Mg$_3$CdO$_4$ (#221) / PBE+D3(BJ) / Debye temperature Θ$_D$ from the average sound velocity 664.3 K